lone Ti ad-atom on Cu(100) by RPBE (remark: the same calculation in r2SCAN+rVV10 missed its lab check on barriers) -> hopping diffusion barrier in the easiest direction 0.446 eV, barrier for exchange with a surface atom 0.613 eV
single Mo adatom on the Mo/Ta(110) surface alloy with 25% Mo in the top layer by RPBE (remark: not checked against measurements; the added element's arrangement is assumed) -> hopping diffusion barrier in the easiest direction 1.070 eV
lone Au ad-atom on Mo(110) by RPBE (remark: the same calculation in r2SCAN+rVV10 missed its lab check on barriers) -> hopping diffusion barrier in the easiest direction 0.168 eV
single Cu adatom on the Co(0001) surface whose outermost layer is one-quarter Au by r2SCAN+rVV10 (remark: not checked against measurements; the added element's arrangement is assumed) -> hopping diffusion barrier in the easiest direction 0.282 eV
lone S ad-atom on Ru(0001) by RPBE (remark: the same calculation in r2SCAN+rVV10 missed its lab check on barriers) -> hopping diffusion barrier in the easiest direction 0.464 eV
a single W adatom on W(110) with Sn in a quarter of its top layer by RPBE (remark: not checked against measurements; the added element's arrangement is assumed) -> hopping diffusion barrier in the easiest direction 2.168 eV, barrier for exchange with a surface atom 1.816 eV
single Rh atom adsorbed on the Cl-passivated Si(100)-2×1 surface with one Cl per dimer atom by r2SCAN+rVV10 (remark: this method missed its lab check on barriers; the search for paths was incomplete; the adatom is metastable, as it's lower once it enters or rearranges the surface; it may sink or react before it hops; a saddle lies slightly off the traced path; it lies within the top layers, so is no ordinary adatom) -> hopping diffusion barrier in the easiest direction 0.624 eV, hopping diffusion barrier in the second easiest direction 1.129 eV